DFT results

We ran optB88-vdW on trigonal K3Sb2Cl9 (space group P321) ((0001) plane strained biaxially by +3%, remaining dimensions unchanged) and found that its mean electron effective mass is 1.00 m_e. When KO3Br (space group R3m) (-1% biaxial strain in the (0001) plane) is calculated with DFT-PBE, the mean electron effective mass is 0.89 m_e. When hexagonal ordered BiIn0.5Ga0.5O3 (space group P-6m2) is calculated with rSCAN, the mean electron effective mass is 0.40 m_e. We ran GLLB-SC on SnSi4Ge5 (space group I-4) (-0.5% uniaxial strain along [001]) (remark: doubtful) and found that its mean electron effective mass is 0.27 m_e. We ran DFT (LDA) on orthorhombic ordered Sn0.5Ge0.5S (space group Pmc21) (cell parameters taken from SnGeSe2) (remark: doubtful) and found that its mean electron effective mass is 0.34 m_e. We ran DFT-PBE on anatase TiO2 (space group I41/amd) (+0.8% (100) biaxial strain) and found that its mean electron effective mass is 0.61 m_e. As measured, unstrained TiO2 (anatase, I41/amd) has an electron mass of 1 m_e (smallest effective mass, slightly oxygen-deficient). We ran DFT-PBE on rhombohedral CdInAlO4 (space group R3m) and found that its mean electron effective mass is 0.23 m_e. When monoclinic AlBP2 (space group Pm) is calculated with DFT (LDA) (remark: doubtful), the mean electron effective mass is 0.36 m_e. When trigonal ordered HfS1.5Se0.5 (space group P3m1) is calculated with DFT-PBE, the mean electron effective mass is 0.56 m_e. When HgCd4Te5 (space group I-4) is calculated with LAK, the mean electron effective mass is 0.08 m_e. When orthorhombic Li3TaO4 (space group Pmn21) ([001] axis strained uniaxially by +1%) is calculated with rSCAN, the mean electron effective mass is 0.69 m_e. When a nanosheet of SnCdSe2 is calculated with DFT-PBEsol, the mean electron effective mass is 0.31 m_e. When hexagonal LiI (space group P63mc) (-2.25% (0001) biaxial strain) is calculated with DFT-PBE, the mean electron effective mass is 0.34 m_e. We ran mBJ on monoclinic ordered CdAl1.5In0.5Se4 (space group C2) and found that its mean electron effective mass is 0.26 m_e. When monoclinic BaLaBiCl8 (space group C2) (+2% uniaxial deformation along [010], cell otherwise fixed) is calculated with DFT-PBEsol (remark: doubtful), the mean electron effective mass is 1.10 m_e. When monoclinic ordered TiGe0.5Si0.5O4 (space group C2/m) (cell parameters taken from Sn2GeSiO8) is calculated with DFT-r2SCAN, the mean electron effective mass is 0.65 m_e. We ran rSCAN on Al2InGaO6 (space group P-6m2) and found that its mean electron effective mass is 0.29 m_e. When B1 SrSe (+2% (001) biaxial strain) is calculated with GLLB-SC (remark: doubtful), the mean electron effective mass is 0.42 m_e. We ran DFT-PBEsol on tetragonal CaPbZr2O6 (space group P4/mmm) (remark: doubtful) and found that its mean electron effective mass is 0.69 m_e. When monoclinic ordered Zn0.5Cd0.5In2Se4 (space group C2) ([001] axis strained uniaxially by +0.5%) is calculated with DFT-PBEsol, the mean electron effective mass is 0.10 m_e. When trigonal TiSiO4 (space group P-3m1) is calculated with DFT-PBE, the mean electron effective mass is 1.27 m_e. When chalcopyrite BeSiAs2 (space group I-42d) is calculated with PBE+D2 (remark: doubtful), the mean electron effective mass is 0.32 m_e. When trigonal ordered In0.75Ga0.25Se (space group P3m1) (-2% (10-10) biaxial strain) is calculated with PBE+D3(BJ) (remark: doubtful: the gap is so narrow that the bands may be inverted), the mean electron effective mass is 0.05 m_e. We ran PW91 on NaCa2Nb3O10 (space group P4/mmm) and found that its mean electron effective mass is 0.46 m_e. When Rb3As5O9 (space group P31m) (on the lattice of Cs3As5O9) is calculated with DFT-PBEsol, the mean electron effective mass is 0.65 m_e. When rhombohedral ordered Ga0.75Al0.25P0.75As0.25 (space group R3m) (-4.5% (11-20) biaxial strain) is calculated with PW91, the mean electron effective mass is 0.35 m_e. When monoclinic BiNbI8 (space group C2/m) is calculated with PBE+D3(BJ) (remark: doubtful: the gap is so narrow that the bands may be inverted), the mean electron effective mass is 0.49 m_e. When tetragonal Sr2PbHfO6 (space group P4/mmm) is calculated with DFT-PBEsol, the mean electron effective mass is 0.22 m_e. When trigonal TiSiC2 (space group P3m1) is calculated with DFT-PBE (remark: doubtful), the mean electron effective mass is 0.69 m_e. When AgAu3O2 (space group R-3m) (-0.75% biaxial strain in the (0001) plane) is calculated with DFT-PBEsol, the mean electron effective mass is 0.74 m_e. We ran DFT-PBEsol on monoclinic Li6NbAsO8 (space group P2) ([010] axis strained uniaxially by +3%) and found that its mean electron effective mass is 1.38 m_e. When trigonal In2AlP2As (space group P3m1) is calculated with DFT-PBE, the mean electron effective mass is 0.07 m_e.